beta-Si3N4 [P63/m], Sn on Si's site, neutral, 1e20 defects/cm³, averaged over directions
functional: r2SCAN + T-matrix and Boltzmann transport
remark: this method missed its lab check; may not be converged in the phonon mesh; this method makes the pure crystal's conductivity far too high
defect-induced thermal resistivity at 300 K: 9.7 m K/kW